Calculated properties

- amorphous In-Ga-Zn oxide (In:Ga:Zn = 2:3:1), Ga atom (bonded to 4 O at 1.84 to 1.92 Å) (the higher in coupling of 2 such), defect-free, quenched sample 7: r2SCAN with semicore states (remark: such values missed their lab check; a learned potential made the glass; the sign means little, as η is near 1) quadrupole coupling C_Q of ⁷¹Ga 20.5 MHz
- amorphous Ga-Zn oxide (Ga:Zn = 5:1), Ga atom (bonded to 4 O and 1 H; to 4 O without the defect; 1.75 Å from the defect) at interstitial H (charge -1; as H on metal; nearest metals Zn at 1.6 Å, Ga at 1.7 Å, Ga at 3.0 Å, Ga at 3.1 Å and Ga at 3.6 Å): r2SCAN (remark: such values missed their lab check; a learned potential made the glass; usually not the lowest form at this charge) quadrupole coupling C_Q of ⁷¹Ga -23.1 MHz, field-gradient asymmetry η 0.26
- amorphous In-Ga oxide (In:Ga = 1:2), Ga atom (neighbours O at 1.89, 1.92, 1.97 and 2.13 Å; H at 1.68 Å; nearest metal Ga at 3.02 Å; 1.68 Å from the defect) at an O vacancy with one H 3.6 Å away (charge -1; as H on metal; the missing O was bonded to 1 In and 2 Ga; the metals nearest to the vacant site are In at 1.5 Å, Ga at 1.7 Å, In at 2.5 Å, Ga at 3.0 Å and Ga at 3.3 Å): HSE06 on r2SCAN geometries (remark: such values missed their lab check; a learned potential made the glass; metals trap two of the electrons, and in HSE06 such forms are almost never as stable as charge +1) quadrupole coupling C_Q of ⁷¹Ga -18.4 MHz, field-gradient asymmetry η 0.78
- indium gallium oxide (amorphous, 1 In per 5 Ga), Ga atom (neighbours O at 1.83, 1.83, 1.86 and 1.95 Å; nearest metal Ga at 2.75 Å; 3.12 Å from the defect) at an O vacancy (charge +2; the missing O was bonded to 3 Ga; nearest metals Ga at 2.2 Å, Ga at 2.6 Å, Ga at 2.9 Å, Ga at 3.1 Å and Ga at 3.1 Å): HSE06 on r2SCAN geometries (remark: such values missed their lab check; a learned potential made the glass) quadrupole coupling C_Q of ⁷¹Ga 20.1 MHz, field-gradient asymmetry η 0.34
- amorphous In-Ga-Zn oxide (In:Ga:Zn = 1:4:1), Ga atom (bonded to 4 O at 1.77 to 1.86 Å), defect-free, quenched sample 6: LAK on r2SCAN geometries (remark: such values missed their lab check; a learned potential made the glass) quadrupole coupling C_Q of ⁷¹Ga -21.3 MHz
- amorphous In-Ga-Zn-O (In:Ga:Zn = 1:2:1), Ga atom (neighbours O at 1.85, 1.86 and 1.87 Å; H at 1.56 Å; nearest metal In at 3.12 Å; 1.56 Å from the defect) at interstitial H (charge -1; as H on metal; nearest metals Ga at 1.6 Å, Zn at 2.6 Å, Ga at 2.8 Å, Zn at 2.9 Å and In at 3.0 Å): HSE06 on r2SCAN geometries (remark: such values missed their lab check; a learned potential made the glass; usually not the lowest form at this charge; includes a lasting rearrangement of the glass) quadrupole coupling C_Q of ⁷¹Ga -15.5 MHz, field-gradient asymmetry η 0.74
- amorphous Ga2O3, Ga atom (bonded to 5 O at 1.88 to 2.02 Å), defect-free, quenched sample 5: r2SCAN with semicore states (remark: such values missed their lab check; a learned potential made the glass) quadrupole coupling C_Q of ⁷¹Ga 11.0 MHz
- amorphous InGaZnO4 (cooled at 3 K/ps), Ga atom (bonded to 4 O; 3.18 Å from the defect) at an O vacancy with one H 3.4 Å away (charge -1; as H on metal; the missing O was bonded to 2 Ga and 2 Zn; the metals nearest to the vacant site are Zn at 1.3 Å, Zn at 1.6 Å, Ga at 2.3 Å, In at 2.8 Å and Ga at 3.2 Å): LAK on r2SCAN geometries (remark: such values missed their lab check; a learned potential made the glass; it may ionize in a larger cell; metals trap two of the electrons, and in HSE06 such forms are almost never as stable as charge +1) quadrupole coupling C_Q of ⁷¹Ga 21.0 MHz
- amorphous In-Ga-Zn-O (In:Ga:Zn = 10:1:1), Ga atom (bonded to 4 O at 1.82 to 1.91 Å), no defects, quench #5: r2SCAN with semicore states (remark: such values missed their lab check; a learned potential made the glass) quadrupole coupling C_Q of ⁷¹Ga 20.3 MHz
- amorphous In-Ga-Zn oxide (In:Ga:Zn = 1:1:2), Ga atom (bonded to 4 O at 1.82 to 1.86 Å) (the 2nd highest in coupling of 3 such), defect-free, quenched sample 7: r2SCAN with semicore states (remark: such values missed their lab check; a learned potential made the glass) quadrupole coupling C_Q of ⁷¹Ga -10.5 MHz
- amorphous In-Ga-Zn oxide (In:Ga:Zn = 2:1:3), Ga atom (neighbours O at 1.85, 1.86 and 1.90 Å; H at 1.57 Å; nearest metal Zn at 3.03 Å; 1.57 Å from the defect) at an O vacancy holding one H (charge +1; as H on metal; the missing O was bonded to 1 Ga and 2 Zn; nearest metals Ga at 1.8 Å, Zn at 1.9 Å, Zn at 2.1 Å, Zn at 2.9 Å and Ga at 3.3 Å): r2SCAN (remark: such values missed their lab check; a learned potential made the glass) quadrupole coupling C_Q of ⁷¹Ga 18.0 MHz, field-gradient asymmetry η 0.84
- amorphous In-Ga-Zn oxide (In:Ga:Zn = 3:2:1), Ga atom (bonded to 4 O; 3.39 Å from the defect) at an O vacancy holding one H (charge -1; as H on metal; the missing O was bonded to 2 In and 1 Ga; nearest metals In at 1.9 Å, In at 2.1 Å, Ga at 2.4 Å, Ga at 3.3 Å and Ga at 3.4 Å): r2SCAN (remark: such values missed their lab check; a learned potential made the glass; it may ionize in a larger cell; metals trap two of the electrons, and in HSE06 such forms are almost never as stable as charge +1) quadrupole coupling C_Q of ⁷¹Ga 23.7 MHz, field-gradient asymmetry η 0.61
- amorphous In-Ga oxide (In:Ga = 2:1), Ga atom (bonded to 5 O; 3.46 Å from the defect) at an O vacancy holding one H (charge +1; as H on metal; the missing O was bonded to 2 In and 2 Ga; nearest metals Ga at 1.8 Å, In at 2.2 Å, Ga at 2.3 Å, In at 2.4 Å and Ga at 3.4 Å): r2SCAN (remark: such values missed their lab check; a learned potential made the glass; the structure isn't a minimum in HSE06) quadrupole coupling C_Q of ⁷¹Ga -15.5 MHz, field-gradient asymmetry η 0.34
- gallium zinc oxide (amorphous, 2 Ga per 1 Zn), Ga atom (bonded to 4 O; 3.28 Å from the defect) at interstitial H (charge +1; as a hydroxyl; nearest metals Ga at 2.4 Å, Zn at 2.4 Å, Ga at 2.6 Å, Ga at 3.1 Å and Ga at 3.3 Å): LAK on r2SCAN geometries (remark: such values missed their lab check; a learned potential made the glass) quadrupole coupling C_Q of ⁷¹Ga -8.7 MHz
- indium gallium oxide (amorphous, 1 In per 1 Ga), Ga atom (bonded to 4 O; to 5 O without the defect; 2.96 Å from the defect) at an O vacancy holding two H (charge +2; as one H on metal and a hydroxyl; the missing O was bonded to 2 In and 2 Ga; nearest metals Ga at 2.0 Å, In at 2.3 Å, Ga at 2.3 Å, In at 3.0 Å and In at 3.3 Å): HSE06 on r2SCAN geometries (remark: such values missed their lab check; a learned potential made the glass; the sign means little, as η is near 1) quadrupole coupling C_Q of ⁷¹Ga 31.3 MHz
- amorphous In-Ga-Zn-O (In:Ga:Zn = 1:3:6), Ga atom (bonded to 4 O; 3.87 Å from the defect) at an O vacancy (charge 0; the missing O was bonded to 1 Ga and 2 Zn; nearest metals Zn at 1.3 Å, Ga at 1.6 Å, Ga at 2.8 Å, Zn at 2.9 Å and Zn at 3.4 Å): r2SCAN (remark: such values missed their lab check; a learned potential made the glass; the sign means little, as η is near 1) quadrupole coupling C_Q of ⁷¹Ga 17.2 MHz, field-gradient asymmetry η 0.93